Simulation summary

crystal & space group & system & method & remark & result \\
\hline
m-hafnium oxide & - & (O$_{i}$–Ti$_{Hf}$) defect complex & HSE06 & - & metastable transition level above valence band (0/-1) 2.69 eV; metastable transition level below conduction band (0/-1) 3.00 eV; metastable transition level above valence band (-1/-2) 2.05 eV; metastable transition level below conduction band (-1/-2) 3.64 eV \\
cubic Sc2O3 & Ia-3 & Mg on Sc's site next to Zr on Sc's site & PBE0 & - & metastable transition level above valence band (0/-1) 5.84 eV; metastable transition level above valence band (-1/-2) 5.78 eV \\
monoclinic ZrO2 & P21/c & Al on Zr's site next to interstitial F & HSE06 & Al_Zr–F_i can rearrange into a lower defect & metastable transition level above valence band (-1/-2) 1.77 eV; metastable transition level below conduction band (-1/-2) 3.44 eV \\
HfZrO4 & Pc & Sc on Hf's site next to Ta on Hf's site, an ordered alloy & r2SCAN & - & metastable transition level above valence band (-1/-2) 4.36 eV; metastable transition level above valence band (-2/-3) 4.50 eV \\